Simulation summary

## AuCu₃O₂ (R-3m, #166)
PBEsol results
remark: doubtful
computed direct gap E_g,dir: 0.458 eV

## LaScNb2O8 (C2)
MACE-MPA-0+D3(BJ) (machine-learned potential) results
enthalpy of formation: -3.21 eV per atom